A neutral missing Ga atom (site 4 of 6) in Ga2NP in P3m1 (36-site supercell, all Δμ = 0 relative to the elemental phases) was studied in PBE+D3 (remark: doubtful: it includes the strain energy of another functional's geometry), where its formation energy equals 2.69 eV.

Within WC, a neutral missing Ru atom (site 2 of 2) in ordered W0.5Mo0.5Ru3 in P-6m2 (24-site supercell, all Δμ = 0 relative to the elemental phases) (remark: doubtful: it includes the strain energy of another functional's geometry) is found to have a formation energy of 2.93 eV.

Within DFT-PBE, a neutral missing S atom (site 4 of 4) in ordered CdS0.5Se0.5 in Pm (32-site supercell, all Δμ = 0 relative to the elemental phases) is found to have a formation energy of 2.54 eV.

A neutral missing In atom in 2H delafossite CuInO2 (32-site supercell, all Δμ = 0 relative to the elemental phases) was studied in MACE-MPA-0+D3(BJ) (machine-learned potential), where its formation energy equals 5.39 eV.